DFT results

Compound; Space group; Case; Method; Remark; E_surf [J/m²]; observed
ZrSnO4; I-4m2; (100) surface, 9.9 Å film; r2SCAN+D3(BJ)-ATM; -; 1.34; -
orthorhombic Co6Mn5Si (001); Immm; d_slab = 5.9 Å; MACE-MPA-0 (machine-learned potential); -; 2.05; -
rhombohedral Al3Ag3Co (11-20); R3m; d_slab = 4.3 Å; r2SCAN; -; 1.15; -
monoclinic Hf3Co2Si4 (110); C2/m; d_slab = 3.6 Å; HSE06; doubtful: it includes the strain energy of another functional's geometry; 2.14; -
trigonal Sn2SrGe2 (11-20); P-3m1; d_slab = 9.6 Å; HSE12s+SOC; doubtful: it includes the strain energy of another functional's geometry; 0.52; -
V4Ru4Ni5; I4/m; (100) surface, 9.2 Å film; HISS; doubtful: it includes the strain energy of another functional's geometry; 3.09; -
MgLa2Pt2Al3; Cm; (010) surface, 10.8 Å film; r2SCAN; -; 1.33; -
Mg3Ga; Pm-3m; (111) surface, 5.0 Å film; r2SCAN-L; -; 0.58; -
NbCo2Cu; Fm-3m; (110) surface, 4.1 Å film; PBEsol; -; 2.52; -
NiCu2Al3; P4/mmm; (101) surface, 11.2 Å film; vdW-DF3-opt1; doubtful: it includes the strain energy of another functional's geometry; 1.71; -
tetragonal Au2SiTe4 (101); I-42m; d_slab = 15.6 Å; PBEsol; -; 0.26; -
cubic ReRb2I6 (111); Fm-3m; d_slab = 13.0 Å; PBEsol; not the ground state; 0.06; -
orthorhombic MnCuBaSe3 (110); Cmcm; d_slab = 7.6 Å; r2SCAN; -; 0.36; -
monoclinic PtIrLa3 (001); C2/m; d_slab = 9.4 Å; optB88-vdW; doubtful: it includes the strain energy of another functional's geometry; 0.81; -
TaW2Mo; Fm-3m; (110) surface, 4.5 Å film; HSE03+SOC; doubtful: it includes the strain energy of another functional's geometry; 3.25; -
tetragonal PdTi (110); P4/mmm; d_slab = 15.8 Å; HISS; doubtful: it includes the strain energy of another functional's geometry; 1.94; -
InTi2N MAX phase (10-10); -; d_slab = 7.9 Å; HSE06; doubtful: it includes the strain energy of another functional's geometry; 2.32; -
orthorhombic CuAg5 (010); Amm2; d_slab = 5.6 Å; HSE12; doubtful: it includes the strain energy of another functional's geometry; 0.97; -
La2SbSe; R-3m; (11-20) surface, 11.1 Å film; r2SCAN; -; 0.96; -
cubic AlCuCoTa (110); F-43m; d_slab = 6.3 Å; EAM (force field); -; 1.53; -
monoclinic Cu2MgSiSe3Te (010); Cm; d_slab = 16.3 Å; HSE06; -; 0.45; -
fluorite cerium dioxide (111); -; d_slab = 6.2 Å; CHGNet 0.3.0 (machine-learned potential); -; 0.60; CeO2 (Fm-3m): mean surface energy 1.16 J/m² (surface enthalpy, anhydrous surface, averaged over facets, calorimetry on nanoparticles)
rhombohedral Sn5Pt2 (10-11); R-3m; d_slab = 11.7 Å; HSE06; doubtful: it includes the strain energy of another functional's geometry; 0.55; -
orthorhombic IrHf2Si2 (100); Immm; d_slab = 5.6 Å; HSE12+SOC; doubtful: it includes the strain energy of another functional's geometry; 2.70; -